With r2SCAN, we obtain for an extra S atom in amorphous WSi2 (mean over cells, at the most stable site) (remark: a most stable site has a host atom moved to another place, and a lower one may have been missed; a learned potential made the glass) a nearest-neighbour distance of S of 2.28 angstrom and a coordination number of S of 4.3.